Computed values

Formula  Symmetry  Theory  Largest atomic moment [μB]  Magnetisation [T]  Lead of parallel spins over the best other order [meV per magnetic atom]
trigonal CrRbF3  P3_121  r2SCAN+U  3.11  0.61  23
tetragonal PdFeLiF6  P-42_1m  r2SCAN+U  4.03  0.00  -46